Computed values

## K2Na2CuPdS4 (Cm)
optB88-vdW results
near-Fermi-level density of states (DOS, window half-width ≈ 0.2 eV): 0.266 states/eV per atom

## tetragonal Co2 Ga1 Hf2 In1 Ir2 (No. 115), +2% biaxial strain parallel to (001)
r2SCAN+rVV10 results
near-Fermi-level density of states (DOS, window half-width ≈ 0.2 eV): 0.593 states/eV per atom

## cubic perovskite SrNbO3 (No. 221), -0.8% biaxial strain parallel to (111)
LDA results
near-Fermi-level density of states (DOS, window half-width ≈ 0.2 eV): 0.235 states/eV per atom

## orthorhombic As1 Ba1 F1 (No. 63)
PBEsol results
remark: doubtful: the k-mesh, or the interpolation on it, may be too coarse
near-Fermi-level density of states (DOS, window half-width ≈ 0.2 eV): 0.171 states/eV per atom

## tetragonal Ga2 Mn1 Ni1 Zn4 (No. 123)
LDA results
remark: not the ground state
near-Fermi-level density of states (DOS, window half-width ≈ 0.2 eV): 0.590 states/eV per atom
spin polarization around the Fermi energy: -36.86 %
max. atomic spin moment ms: 3.075 Bohr magnetons

## orthorhombic Fe3 Mn4 Ni1 (No. 69)
r²SCAN results
near-Fermi-level density of states (DOS, window half-width ≈ 0.2 eV): 0.601 states/eV per atom
spin polarization around the Fermi energy: 24.91 %
max. atomic spin moment ms: 3.025 Bohr magnetons

## V3Pd2Pt (P4/mmm), +2.4% uniaxial strain along [110], other dimensions held
HSE06 results
near-Fermi-level density of states (DOS, window half-width ≈ 0.2 eV): 0.566 states/eV per atom
E(ε) − E(0): 7.977 meV atom⁻¹
uniaxial stress σ (positive in tension): 7.567 GPa

## tetragonal Au3 Mg1 (No. 139), under uniaxial strain of -1% in the [001] direction
PBEsol results
near-Fermi-level density of states (DOS, window half-width ≈ 0.2 eV): 0.295 states/eV per atom
⟨vF⟩: 11.52 10⁵ m/s
E(ε) − E(0): 0.343 meV atom⁻¹
uniaxial stress σ (positive in tension): -0.564 GPa